crystal  case  functional  remark  penetration barrier through the adlayer, relative to the gas-phase molecule [eV]
SiH3CH3 on Ni/Si-terminated NiSi(111) with preadsorbed acac (1.9 nm⁻²)  1.54 nm² cell, acac: acetylacetonate  rev-vdW-DF2  a rough estimate, and no saddle; the path's top lies elsewhere  0.41
MoH2Cp2 adsorbed on Si-terminated tetragonal MoSi2(112) precovered with 4.8 CH3 per nm²  1.65 nm² cell  RPBE//rev-vdW-DF2  a rough estimate, and no saddle  2.29
MoF6 on CO/Mo(321) at a precoverage of 7.2 CO/nm²  surface cell area 1.11 nm²  RPBE//rev-vdW-DF2  a rough estimate, and no saddle; the path's top lies elsewhere  0.58
Al(C2H5)3 on Al/Ni-terminated NiAl(110) with preadsorbed acac (2.4 nm⁻²)  1.64 nm² cell, acac: acetylacetonate  rev-vdW-DF2  a rough estimate, and no saddle; the path's top lies elsewhere  0.51
H2 adsorbed on Ru(10-15) precovered with 2.4 PhEt per nm²  1.69 nm² cell, PhEt: ethylbenzene  optB88-vdW//rev-vdW-DF2  a rough estimate, and no saddle  0.37